Computed values

PbGeTe₂ (#160), temperature: 600, carriers: holes, doping: 19 by AMSET in r2SCAN with spin-orbit coupling => AMSET thermopower at 600 K for 10¹⁹ cm⁻³ hole doping 400 μV K⁻¹
Ag₃Cs₃Sb₂ (#166), temperature: 600, carriers: holes, doping: 19 by AMSET in r2SCAN with spin-orbit coupling => AMSET thermopower at 600 K for 10¹⁹ cm⁻³ hole doping 505 μV K⁻¹
ErAgTe₂ (#113) by AMSET in r2SCAN with spin-orbit coupling => AMSET thermopower at 600 K for 10¹⁹ cm⁻³ hole doping 355 μV K⁻¹
CuBe2BS4 (I-4), temperature: 600, bands: hse06, carriers: holes, doping: 19 by AMSET (r2SCAN's bands fitted to HSE06's, with spin-orbit coupling) => AMSET thermopower at 600 K for 10¹⁹ cm⁻³ hole doping 437 μV K⁻¹